Calculated properties

Task: estimate the r2SCAN result for the (100) surface of V4O9 (Pnma).
Answer: work function 6.41 eV